Computed values

Calculations on K<sub>2</sub>CuCl<sub>3</sub> [I4/mmm, #139] with DFT (LDA) (remark: doubtful: it includes the strain energy of another functional's geometry) yield a formation energy from the elements of -1.40 eV atom⁻¹.
With PET-OMAD-S (machine-learned potential), we obtain for ScGeSbTe<sub>4</sub> [R3m, #160] (remark: doubtful: it includes the strain energy of another functional's geometry) a formation energy from the elements of -0.48 eV atom⁻¹.
Calculations on Cu<sub>2</sub>InSn [Cmmm, #65] with DFT-r2SCAN yield a formation energy from the elements of 0.22 eV atom⁻¹.
Calculations on MgHg<sub>2</sub>STe<sub>2</sub> [Cm, #8] with DFT-r2SCAN yield a formation energy from the elements of -0.52 eV atom⁻¹.
With DFT-PBEsol, we obtain for La<sub>4</sub>SnSe<sub>3</sub> [I4/mmm, #139] a formation energy from the elements of -1.72 eV atom⁻¹.
With DFT (LDA), we obtain for SnSiO<sub>4</sub> [Cmmm, #65] a formation energy from the elements of -2.50 eV atom⁻¹.
With HSE06+D3(BJ), we obtain for Zn<sub>2</sub>Sc<sub>2</sub>S<sub>2</sub>Se<sub>3</sub> [P-3m1, #164] a formation energy from the elements of -1.19 eV atom⁻¹.
Calculations on Ru<sub>6</sub>CoSi<sub>7</sub> [P4/mmm, #123] with DFT-HSE06 yield a formation energy from the elements of -0.73 eV atom⁻¹.